Calculated properties

r2SCAN+rVV10 predicts that ordered PbSnSe1.5Te1.5 [#8] (remark: doubtful: it includes the strain energy of another functional's geometry) has a formation energy of -0.30 eV per atom.
SevenNet-l3i5 (machine-learned potential) gives In2Hf2O7 (indium hafnium oxide) [#12] a formation energy of -2.53 eV per atom.
DFT (PBEsol) gives CaMgGe [F-43m] a formation energy of -0.50 eV per atom.
MACE-MPA-0 (machine-learned potential) predicts that Hf2SiN4 [#74] has a formation energy of -1.24 eV per atom.
DFT (PBE) predicts that TiTaNbC3 [P-3m1] (P-3m1 order with 0% unlike pairs) has a formation energy of -0.74 eV per atom.
DFT (PBE) gives Ga6Al2N7P [#8] a formation energy of -0.54 eV per atom.
DFT (LDA) predicts that MgSiAs2 [#33] has a formation energy of -0.29 eV per atom.
DFT (PBE) predicts that LiAgCl2 (lithium silver chloride) [#156] has a formation energy of -1.16 eV per atom.